Compound, Functional, Remark, Standard deviation over sites beside voids of the effective correlation energy U [eV]
interstitially incorporated O₂ molecule in underdense amorphous InGaZnO₄ (density 4.75 g cm⁻³), r2SCAN meta-GGA, "a learned potential made the glass; not checked against measurements, and a related check on crystals missed", 0.24